Simulation summary

[HSE06 on r²SCAN geometries] amorphous phase of In-Ga-Zn-O with 5:1:3 cation stoichiometry, O atom (bonded to 2 In and 1 Zn; 3.35 Å from the defect) at an O vacancy holding two H (charge +2; as one H on metal and a hydroxyl; the missing O was bonded to 3 In and 1 Zn; nearest metals In at 2.1 Å, In at 2.1 Å, In at 2.6 Å, Zn at 2.7 Å and In at 3.6 Å) (remark: such values missed their lab check; a learned potential made the glass; includes a lasting rearrangement of the glass): quadrupole coupling C_Q of ¹⁷O = 5.48 MHz
[r²SCAN+rVV10] Pca2₁ ZrO₂ with 6.25% Gd on cation sites, compensated by vacancies on 1.56% of O sites, (001) film at +1% biaxial strain, one quasi-random Zr30Gd2O63 cell, single domain, axis 1 the long one and 3 along the polarization as counted from fluorite (remark: not checked against measurements): elastic constant C11 = 316 GPa, elastic constant C22 = 366 GPa, elastic constant C33 = 363 GPa, elastic constant C23 = 122 GPa, elastic constant C13 = 102 GPa, elastic constant C12 = 118 GPa